Simulation summary

formula & symmetry & system & method & remark & result \\
\hline
SnC & P3m1 & N substituting for C (site 1 of 5), 6.67% N & HSE06+D3(BJ) & doubtful & total magnetization of the cell 0.500 μ_B; maximum local spin moment 0.053 μ_B \\
trigonal Si3GeSn2 & #156 & - & r2SCAN meta-GGA & - & lattice parameter a 4.087 Å; lattice constant c 10.31 Å; density 4.387 g/cc; mean nearest-neighbour distance 2.488 Å; closest contact distance among atoms other than hydrogen 2.417 Å \\
orthorhombic PtNiGeSi(010) surface & #26 & 17.9 Å slab & GGA-PBE & - & DOS(E_F) 0.475 states/eV per atom \\
In4AlGaAs6 & Cm & - & GGA-PBEsol & - & volume 26 Å3/atom \\